DFT results

Compound	Space group	System	Functional	Remark	Magnetization M [μB per atom]
Ge2TiSbTe5	P3m1	ε_[11-20] = -1%, uniaxial	rev-vdW-DF2	-	0.11
YbMn2Sb2	P-3m1	-2% biaxial strain parallel to (0001)	r2SCAN+rVV10	4f moments left out	0.00
YNi5	P6/mmm	-	TPSS	-	0.24
EuGeN2	P3m1	fixed EuSnN2 cell	DFT (PBE)	-	1.67